{"compound": "CoNiSi4(1 0 1) surface", "space_group": "P4/mmm", "system": "6.2 Å film", "method": "PW91", "remark": "doubtful: it includes the strain energy of another functional's geometry", "surface formation energy [J/m2]": 1.3}
{"compound": "cadmium tin phosphide chalcopyrite(1 1 0) surface", "system": "6.3 Å film", "method": "r2SCAN meta-GGA", "surface formation energy [J/m2]": 0.7}
{"compound": "wolframite-type scandium tantalate", "method": "DFT (PBE)", "remark": "doubtful: it includes the strain energy of another functional's geometry", "ΔH_f [eV per atom]": -3.2}
{"compound": "BiTeI", "space_group": "P63mc", "system": "sheet, 1 layer", "method": "PET-OMat-S+D3(BJ) (machine-learned potential)", "energy of cleavage [J/m2]": 0.3}